Calculations on AgGa₂AsSe₂ (I4̄m2, No. 119) with r2SCAN+rVV10 yield a mass per unit volume of 5.57 g/cm3, a decomposition energy ΔEd (compound minus competing phases) of 24 meV atom⁻¹ and an E_coh per atom of 3.42 eV atom⁻¹.
With r2SCAN+rVV10, we obtain for Ca₃In₂As₄ (Pnnm, No. 58) a mass per unit volume of 4.70 g/cm3, a decomposition energy ΔEd (compound minus competing phases) of -16 meV atom⁻¹ and an E_coh per atom of 3.73 eV atom⁻¹. Experiment gives Ca3In2As4 (orthorhombic) a density of 4.69 g/cm³ (calculated from X-ray cell).